formula; symmetry; system; theory; remark; result
Co6Nb4Ta3; R-3m; -; PBEsol; -; "N(E) within ~0.4 eV of EF 1.035 states/eV per atom; modulus of rigidity (Hill average) 112.6 GPa; polycrystalline Young's modulus (Hill) 291.9 GPa; single-crystal elastic constant C11 414.3 GPa; single-crystal elastic constant C12 137.4 GPa; single-crystal elastic constant C13 161.5 GPa"
Al5GaNi6; Cmmm; neutral Ga_{Ni} defect (next to 6 Al and 2 Ga), 36-site supercell, all Δμ = 0 relative to the elemental phases; PET-OMat-S (machine-learned potential); -; defect formation energy 1.79 eV
PtIr3Mo2W2; Pmm2; neutral Va_{W} defect, supercell of 32 atoms; HSE06; -; N(E) within ~0.4 eV of EF 0.542 states/eV per atom
In4P3As; P3m1; -; PBEsol; -; "modulus of rigidity (Hill average) 30.19 GPa; polycrystalline Young's modulus (Hill) 78.22 GPa; single-crystal elastic constant C11 107.5 GPa; single-crystal elastic constant C12 46.81 GPa; single-crystal elastic constant C13 35.09 GPa"
ZrPd3Ge2; Pmc21; -; PBEsol; -; N(E) within ~0.4 eV of EF 0.580 states/eV per atom
SnGe2STe2; P3m1; neutral Te-on-S antisite, 24-atom cell, from the pure elements; PBEsol; -; defect formation energy 0.54 eV
Au3Pt4; R-3m; -; EAM (force field); -; "single-crystal elastic constant C44 24.07 GPa; Poisson's ratio (Hill) 0.416"
Al2Se3(110) surface; Imm2; 14.5 Å thick; BLYP; doubtful: it includes the strain energy of another functional's geometry; surface energy 0.25 J m⁻²
Cd2P2O7; P-1; neutral P vacancy (site 1 of 2), 44-atom cell; r2SCAN+D4; -; "total magnetic moment per cell 1 Bohr magnetons; highest spin magnetic moment among all atomic sites 0.329 Bohr magnetons"
SnBr2; P-3m1; 2D form, 4 monolayers; HSEsol; -; electron affinity χ 4.25 eV
shandite-type Pb2Pd3Se2; -; Sn_{Pb} defect (6-fold site), 1 out of 8; r2SCAN+SOC; -; substitution energy 0.07 eV
SnAuMg2; P4/mmm; Ag_{Au} defect, 1 out of 8; LDA; doubtful: it includes the strain energy of another functional's geometry; substitution energy 0.80 eV
InIr2Sc4; R-3m; -; PBEsol; -; N(E) within ~0.4 eV of EF 0.608 states/eV per atom
Al4RhIr(010) surface; C2/m; 5.4 Å thick; HSE06; doubtful: it includes the strain energy of another functional's geometry; surface energy 2.43 J m⁻²
Co2NiSe4(010) surface; C2/m; 5.3 Å thick; PBEsol; -; WF 5.10 eV
Al2FeSc; P4/mmm; -; r2SCAN+rVV10; -; theoretical bandgap energy 0.00 eV